DFT results

* self-trapped holes (a peroxide at charge +2) in amorphous InGaZnO4 of low density (5.53 g/cm³), within a few Å of an O site at the valence band maximum, originally coordinated to one Ga (1.95 Å) and three Zn (1.97, 2.04, 2.08 Å): DFT-r2SCAN (remark: a learned potential made the glass; not checked against measurements, and a related check on crystals missed; one site in one model) charge-state transition level (+2/0) under the CBM 1.08 eV, charge-state transition level (+2/0) referenced to the VBM 0.19 eV